DFT results

formula	symmetry	functional	remark	formation energy [eV per atom]
Ti2GaAl	Pmmm	vdW-DF-cx	doubtful: it includes the strain energy of another functional's geometry	-0.45
orthorhombic K2WBr3Cl3	Fmm2	DFT (PBEsol)	doubtful: it includes the strain energy of another functional's geometry	-1.25
rhombohedral Sc3BiO6	R3	DFT (PBE)	-	-2.91
Ag2CuSn	Pmn21	DFT-LDA	doubtful: it includes the strain energy of another functional's geometry	0.05